V5B6 in Cmmm, No. 65, +2.4% biaxial strain in the (001) plane, other dimensions held | PET-OMAD-S (machine-learned potential) | energy relative to the unstrained structure: 19.84 meV per atom | ⟨σ_∥⟩ (tension positive): 14.82 GPa
Ag2SiSeTe2 in Cmc21, No. 36, +1.6% biaxial strain in the (100) plane, other dimensions held | DFT-PBEsol | energy relative to the unstrained structure: 4.767 meV per atom | ⟨σ_∥⟩ (tension positive): 1.707 GPa
ZrS2I2 in P-1, No. 2, +1.5% biaxial strain in the (001) plane | rev-vdW-DF2 | energy relative to the unstrained structure: 2.436 meV per atom | ⟨σ_∥⟩ (tension positive): 0.887 GPa
Ti3Fe2Pd in P4/mmm, +2% biaxial strain in the (001) plane | MACE-MPA-0 (machine-learned potential) | energy relative to the unstrained structure: 3.523 meV per atom | ⟨σ_∥⟩ (tension positive): 2.023 GPa
AlMo5 in Cmmm, No. 65, +1.5% biaxial strain in the (010) plane | EAM (force field) | energy relative to the unstrained structure: 7.779 meV per atom | ⟨σ_∥⟩ (tension positive): 5.115 GPa
stannite-type Cu2ZnSiS4, -1.6% biaxial strain in the (110) plane | PET-OMat-S (machine-learned potential) | energy relative to the unstrained structure: 4.346 meV per atom | ⟨σ_∥⟩ (tension positive): -2.411 GPa
SnHg3S4 in P-43m, No. 215, +2% biaxial strain in the (001) plane | DFT-r2SCAN | energy relative to the unstrained structure: 1.948 meV per atom | ⟨σ_∥⟩ (tension positive): 0.557 GPa
Hg5Se4Te in R3m, +3% biaxial strain in the (0001) plane | DFT-r2SCAN | energy relative to the unstrained structure: 13.19 meV per atom | ⟨σ_∥⟩ (tension positive): 2.239 GPa